Calculated properties

crystal; theory; remark; Cahill minimum lattice thermal conductivity at 300 K [W/m·K]; high-temperature amorphous limit of thermal conductivity (Cahill–Pohl) [W/m·K]; longitudinal speed of sound [km/s]; transverse sound velocity v_t [km/s]
non-crystalline silicon lanthanum aluminum oxynitride (Si₀.₆₅La₀.₃Al₀.₀₅O₁.₃₅N₀.₃₁₇); r²SCAN+rVV10; a learned potential made the glass; 0.96; 1.1; 5.46; 2.88
non-crystalline Zr₀.₅Hf₀.₂₅Y₀.₂₅O₁.₈₈; r²SCAN+rVV10; a learned potential made the glass; 0.99; 1.1; 5.48; 2.81
non-crystalline Al₀.₇₆Hf₀.₁₅Si₀.₀₉O₁.₆₂; r²SCAN+rVV10; a learned potential made the glass; 1.3; 1.6; 6.67; 3.70
non-crystalline silicon aluminum oxynitride (Si₀.₆₈Al₀.₃₂O₀.₇₅₄N₀.₇₂₄); r²SCAN+rVV10; a learned potential made the glass; 1.4; 1.9; 8.28; 4.74
non-crystalline Bi₀.₆₈Nb₀.₂Ti₀.₁₂O₁.₇₆; r²SCAN+rVV10; a learned potential made the glass; 0.55; 0.57; 3.13; 1.66
amorphous Zr54Hf38Ba8 oxynitride with 25% N; r²SCAN+rVV10; a learned potential made the glass; 0.92; 1.0; 5.18; 2.65
non-crystalline silicon magnesium oxynitride (Si₀.₇₉Mg₀.₂₁O₁.₃₉₂N₀.₂₆₅); r²SCAN+rVV10; a learned potential made the glass; 1.2; 1.5; 6.67; 3.92
non-crystalline B₀.₄₆Si₀.₃₁Zr₀.₂₃O₁.₇₇; r²SCAN+rVV10; a learned potential made the glass; 1.0; 1.1; 5.21; 3.01
non-crystalline Hf₀.₄₇Si₀.₃₁Zr₀.₁₃Mg₀.₀₉O₁.₉₁; r²SCAN+rVV10; a learned potential made the glass; 0.97; 1.1; 5.00; 2.71
non-crystalline Si₀.₅₅Ge₀.₁₉Nb₀.₁₅Ga₀.₁₁O₂.₀₂; r²SCAN+rVV10; a learned potential made the glass; 0.84; 0.92; 4.66; 2.74
non-crystalline Zn₀.₇₈Ga₀.₁₂W₀.₁O₁.₂₆; r²SCAN+rVV10; a learned potential made the glass; 0.89; 0.98; 4.73; 2.32
non-crystalline silicon magnesium oxynitride (Si₀.₇₁Mg₀.₂₉O₀.₄₃₇N₀.₈₄₉); r²SCAN+rVV10; a learned potential made the glass; 1.5; 2.1; 8.81; 4.99
non-crystalline As₀.₃₁Se₀.₃₁S₀.₂₇Si₀.₁₁; r²SCAN+rVV10; "a learned potential made the glass; its conductivities tend to be high"; 0.29; 0.30; 2.38; 1.28
non-crystalline Te₀.₃₅Ge₀.₃₃Se₀.₃₂; r²SCAN+rVV10; "a learned potential made the glass; its conductivities tend to be high"; 0.26; 0.27; 2.30; 1.25
non-crystalline silicon-nitrogen-hydrogen (64 at.% Si, 9 at.% N and 27 at.% H, mass density 2.388 g cm⁻³); r²SCAN+rVV10; a learned potential made the glass; 1.2; 1.6; 7.55; 4.18
non-crystalline S₀.₅Te₀.₂₃Ge₀.₂Sb₀.₀₇; r²SCAN+rVV10; "a learned potential made the glass; its conductivities tend to be high"; 0.28; 0.28; 2.33; 1.28
amorphous Ge18S82; r²SCAN+rVV10; "a learned potential made the glass; its conductivities tend to be high"; 0.31; 0.31; 2.45; 1.34
non-crystalline Hf₀.₆₈Ta₀.₃₂O₂.₁₆; r²SCAN+rVV10; a learned potential made the glass; 0.88; 0.97; 4.56; 2.39
non-crystalline Se₀.₅₆Sb₀.₂₆Ge₀.₁₈; r²SCAN+rVV10; "a learned potential made the glass; its conductivities tend to be high"; 0.28; 0.28; 2.34; 1.27
amorphous B43N29C28 at 3.231 g/cm³; r²SCAN+rVV10; "a learned potential made the glass; the glass is under strong stress"; 1.9; 5.5; 15.0; 9.09
non-crystalline Se₀.₆₁Te₀.₂₈As₀.₁₁; r²SCAN+rVV10; "a learned potential made the glass; its conductivities tend to be high"; 0.25; 0.25; 2.14; 1.15
non-crystalline Te₀.₄Se₀.₃₇Ge₀.₂₃; r²SCAN+rVV10; "a learned potential made the glass; its conductivities tend to be high"; 0.23; 0.23; 2.11; 1.12
non-crystalline Ti₀.₆₂Zr₀.₃₈Ox; r²SCAN+rVV10; a learned potential made the glass; 1.2; 1.4; 6.46; 3.32
non-crystalline aluminum silicon oxynitride (Al₀.₅₆Si₀.₄₄O₀.₇₉N₀.₆₂); r²SCAN+rVV10; a learned potential made the glass; 1.5; 2.0; 8.62; 4.88